Calculated properties

At the r2SCAN+rVV10 level, monoclinic ordered K₀.₂Na₀.₈Cl (C2/m) shows an E_form of -2.16 eV per atom.
At the r²SCAN level, SmCrS3 (Pnma) shows an E_form of -1.73 eV per atom.
At the HSE level, tetragonal titanium tin oxide Ti₂Sn₃O₁₀ (P-42₁m) shows an E_form of -2.26 eV per atom.
According to OFR2, V4Mn3Os (Pmmm) has an E_form of -0.33 eV per atom.